TASK on r²SCAN+rVV10 geometries run on short-circuited Mo(110)/Hf0.5Zr0.5O2(001)/Mo(110) capacitor with a polar Pca2_1 film, 8 cation planes thick, ordered alloy, bcc Mo strained to fit the film, abrupt single-domain model, polarization counted from cubic fluorite, with 1/2 O removed and 1/2 F added for each outermost cation at its top interface (remark: not checked against measurements; such voltages were far off in lab checks, mostly with the wrong sign) finished: Vbi at D = 0 (top electron barrier minus bottom) = 0.02 V
TASK on r²SCAN+rVV10 geometries run on short-circuited W(110)/HfO2(001)/W(110) capacitor with a polar Pca2_1 film, 8 cation planes thick, bcc W strained to fit the film, abrupt single-domain model, polarization counted from cubic fluorite, with 1/2 N added for each outermost cation at its top interface (remark: not checked against measurements; such voltages were far off in lab checks, mostly with the wrong sign) finished: Vbi at D = 0 (top electron barrier minus bottom) = -0.09 V
LDA on r²SCAN+rVV10 geometries run on short-circuited TiN(111)/Al0.67Sc0.33N(0001)/TiN(111) capacitor with a wurtzite film and Ti-terminated electrodes, 8 cation planes thick, ordered alloy with zigzag chains of the rarer cation, rock-salt TiN strained to fit the film, abrupt single-domain model, with Hf in place of all the outermost cations at its top interface (remark: not checked against measurements; the electrode is strained by up to 5.6%; such voltages were far off in lab checks, mostly with the wrong sign) finished: Vbi at D = 0 (top electron barrier minus bottom) = -0.30 V
LDA on r²SCAN+rVV10 geometries run on MFM capacitor at V = 0 (film: Pca21 Hf0.5Zr0.5O2 (001), both electrodes: TiN (111) with Ti termination), 8 cation planes thick, ordered alloy, rock-salt TiN strained to fit the film, abrupt single-domain model, polarization counted from cubic fluorite, with 1 O removed for each outermost cation at its top interface (remark: not checked against measurements; a band edge is near the Fermi level in r2SCAN+rVV10, so carriers may spill into the film; electrons in the film probably pin an interface's barrier; such voltages were far off in lab checks, mostly with the wrong sign) finished: Vbi at D = 0 (top electron barrier minus bottom) = 0.03 V
LDA on r²SCAN+rVV10 geometries run on a shorted capacitor of polar (Pca21) Hf0.5Zr0.5O2 (001) between W(110) electrodes, 8 cation planes thick, ordered alloy, bcc W strained to fit the film, single domain, polarization counted from cubic fluorite, with Si in place of all the outermost cations at its top interface (remark: not checked against measurements; an interface reacted; such voltages were far off in lab checks, mostly with the wrong sign) finished: Vbi at D = 0 (top electron barrier minus bottom) = -0.12 V
r²SCAN+rVV10 run on tetragonal PbTiO3(001) thin film (space group P4mm) with platinum (001) top and bottom electrodes shorted together, 17-cation-plane film, PbO-ended, fcc Pt epitaxially strained to the film, abrupt interfaces, one polar domain, outermost cation layer at the top interface 100 % Ba (remark: not checked against measurements; carriers spilled into the film in r2SCAN+rVV10, so barriers and fields reflect a pinned band edge, not the interface; such voltages were far off in lab checks, mostly with the wrong sign) finished: Vbi at D = 0 (top electron barrier minus bottom) = -0.40 V
LDA on r²SCAN+rVV10 geometries run on a shorted capacitor of wurtzite Al0.67Sc0.33N (0001) between Pt(111) electrodes, 8 cation planes thick, ordered alloy with zigzag chains of the rarer cation, fcc Pt strained to fit the film, abrupt single-domain model, with Ga in place of all the outermost cations at its top interface (remark: not checked against measurements; such voltages were far off in lab checks, mostly with the wrong sign) finished: Vbi at D = 0 (top electron barrier minus bottom) = -0.04 V
r²SCAN+rVV10 run on shorted Hf0.5Zr0.5O2 FeCAP (Pca21 phase, (001) orientation) with RuAl(110) on both sides, 8 cation planes thick, ordered alloy, CsCl-type RuAl strained to fit the film, abrupt single-domain model, polarization counted from cubic fluorite, with 1 O removed for each outermost cation at its top interface (remark: not checked against measurements; such voltages were far off in lab checks, mostly with the wrong sign) finished: Vbi at D = 0 (top electron barrier minus bottom) = -0.74 V
PBEsol on r²SCAN+rVV10 geometries run on shorted ferroelectric capacitor with P4mm PbTiO3(001) meeting the terminal Co plane of CoAl(001) at both interfaces, 16 cation layers, TiO2 below, PbO above, CsCl-type CoAl lattice-matched to the film, abrupt interfaces, monodomain (remark: not checked against measurements; carriers spilled into the film in r2SCAN+rVV10, so barriers and fields reflect a pinned band edge, not the interface; sensitive to spin; such voltages were far off in lab checks, mostly with the wrong sign) finished: Vbi at D = 0 (top electron barrier minus bottom) = -0.02 V
RPBE on r²SCAN+rVV10 geometries run on wurtzite-structured AlN(0001) thin film with ruthenium (0001) top and bottom electrodes shorted together, 8 cation planes thick, hcp Ru strained to fit the film, abrupt single-domain model, with 1/3 N removed for each outermost cation at its top interface (remark: not checked against measurements; a band edge may be pinned at the Fermi level; such voltages were far off in lab checks, mostly with the wrong sign) finished: Vbi at D = 0 (top electron barrier minus bottom) = -1.59 V
r²SCAN+rVV10 run on MFM capacitor at V = 0 (film: Pca21 Hf0.5Zr0.5O2 (001), both electrodes: RuO2 (100) with O termination), 8 cation planes thick, ordered alloy, rutile RuO2 strained to fit the film, abrupt single-domain model, polarization counted from cubic fluorite, with 1/2 H added for each outermost cation at its top interface (remark: not checked against measurements; an electrode reconstructed; sensitive to spin; such voltages were far off in lab checks, mostly with the wrong sign) finished: Vbi at D = 0 (top electron barrier minus bottom) = -0.19 V
TASK on r²SCAN+rVV10 geometries run on short-circuited W(110)/ZrO2(001)/W(110) capacitor with a polar Pca2_1 film, 8 cation planes thick, bcc W strained to fit the film, abrupt single-domain model, polarization counted from cubic fluorite, with 1 O removed for each outermost cation at its top interface (remark: not checked against measurements; such voltages were far off in lab checks, mostly with the wrong sign) finished: Vbi at D = 0 (top electron barrier minus bottom) = -0.92 V
RPBE on r²SCAN+rVV10 geometries run on short-circuited metal-insulator-metal stack (metal: Pt(111), insulator: wurtzite AlN(0001)), 8 cation planes thick, fcc Pt strained to fit the film, abrupt single-domain model, with 1 N added for each outermost cation at its top interface (remark: not checked against measurements; an electrode reconstructed; such voltages were far off in lab checks, mostly with the wrong sign) finished: Vbi at D = 0 (top electron barrier minus bottom) = -0.29 V